Calculated properties

B19 WIr by DFT (LDA) -> electronic DOS in a window of about ±0.2 eV centered on the Fermi energy 0.625 states/eV per atom, ⟨v<sub>F</sub>⟩ 5.473 10⁵ m/s
ordered TiTa<sub>0.5</sub>Nb<sub>0.5</sub>Ge (space group P-4m2), on the lattice of Sc2TaNbGe2 by optB86b-vdW -> electronic DOS in a window of about ±0.2 eV centered on the Fermi energy 0.733 states/eV per atom